{"formula": "YBiO3", "sg": "R3c", "xc": "DFT (r2SCAN)", "ΔE(VB1–VB2) [eV]": 0.00}
{"formula": "SrSn3S4", "sg": "Pm", "xc": "r2SCAN+rVV10", "per-atom electron population of the occupied Sn(5s) states": 1.8, "occupied Sn 5s band centre relative to the VBM [eV]": -6.05, "per-atom electron population of the occupied Sn(5p) states": 1.8, "per-atom electron population of the occupied S(3p) states": 4.8, "occupied S 3p band centre relative to the VBM [eV]": -3.25}